Calculated properties

1. C₅Hf₆N (No. 164): LAK near-Fermi-level density of states (DOS, window half-width ≈ 0.4 eV) 0.124 states/eV per atom
2. HfMoO₈Ti₂ (No. 3): DFT-PBE near-Fermi-level density of states (DOS, window half-width ≈ 0.4 eV) 0.315 states/eV per atom, highest spin magnetic moment among all atomic sites 0.841 μB
3. HfSe₈Zr₃ (No. 166): r2SCAN+rVV10 near-Fermi-level density of states (DOS, window half-width ≈ 0.4 eV) 0.309 states/eV per atom
4. Co3Ni2Si10 (C2/m), +1% uniaxial strain along [010]: DFT-PBE near-Fermi-level density of states (DOS, window half-width ≈ 0.4 eV) 0.224 states/eV per atom, E_strain 0.804 meV atom⁻¹, σ (uniaxial, tension positive) 2.009 GPa
5. Fe₂GeSi (No. 187), +3% biaxial (0001) strain at constant perpendicular cell length: DFT-PBEsol near-Fermi-level density of states (DOS, window half-width ≈ 0.4 eV) 0.872 states/eV per atom, spin polarisation in the vicinity of the Fermi level -56.11 %, highest spin magnetic moment among all atomic sites 1.192 μB, E_strain 32.99 meV atom⁻¹, avg. in-plane stress (+ = tension) 12.28 GPa
6. Ti3Ta2Nb3C4 (P3m1), +3.6% biaxial strain in the (0001) plane, other dimensions held: DFT-r2SCAN near-Fermi-level density of states (DOS, window half-width ≈ 0.4 eV) 0.698 states/eV per atom, E_strain 52.63 meV atom⁻¹, avg. in-plane stress (+ = tension) 15.85 GPa
7. CN₂Ta₃ (No. 38): DFT-PBE near-Fermi-level density of states (DOS, window half-width ≈ 0.4 eV) 0.227 states/eV per atom
8. Ga₈S₃Se₂Te₃ (No. 99): DFT-PBE near-Fermi-level density of states (DOS, window half-width ≈ 0.4 eV) 0.356 states/eV per atom